With PBEsol (partly with r²SCAN force constants) + T-matrix and Boltzmann transport, we obtain for a Ni-on-C substitution (Ni(C)) in zincblende carborundum (charge state +2, Ni relaxed off-center, resembling an interstitial–vacancy pair, free-carrier scattering neglected) (remark: the same calculation in r2SCAN missed its lab check on dopants that give free carriers; the defect's scattering is probably a little low; may not be converged in the phonon mesh; rough, as it's largely extrapolated to long waves; from a small supercell, whose images affect the defect strongly) a 300 K lattice thermal conductivity at a defect density of 1E21 cm-3 of 56.4 W/mK.